First-principles data

Formula  Case  Method  Remark  Result
C on O's site near the interface of amorphous SiO2 on β-Ga2O3(-201)  interface 1, 3.2 Å deep in β-Ga2O3  TASK  one site in one model; a metastable level in HSE06; includes a wider rearrangement of the stack; an unsure charge correction; the same calculation in HSE06 missed its lab check  (+4/+3) charge transition level above the VBM of β-Ga2O3 3.84 eV
W on Ga's site with added H near the interface of amorphous Al2O3 on β-Ga2O3(-201)  0.3 Å into the β-Ga2O3 from interface 1  HISS  one site in one model; includes a wider rearrangement of the stack; its depth differs with its charge; not checked against measurements  (-2/-3) charge transition level above the VBM of β-Ga2O3 5.15 eV